Computed values

formula, symmetry, system, method, bulk modulus [GPa]
Cs2HgPo4Sn, C222, -, r2SCAN+rVV10, 22
CsLa2NaO4, P-1, -, r2SCAN+rVV10, 67
La3Tl, Pm-3m, spin polarisation off, DFT-r2SCAN, 40
AgKS, Fddd, -, r2SCAN+rVV10, 32